{"formula": "ligand loss from Al(CH3CH(CH2)CH3)2Cl* to give Al(CH3CH(CH2)CH3)Cl* and CH3CH(CH2)CH3* on aluminum/rhodium-terminated RhAl(110)", "xc": "rev-vdW-DF2", "transition-state Al–C bond length for the bond being broken [Å]": 2.92, "TS imaginary mode frequency with a frozen slab (absolute value) [cm⁻¹]": 98, "transition-state net Bader charge of the adsorbate [e]": 0.13, "zero-point energy contribution to the forward activation barrier [eV]": 0.06}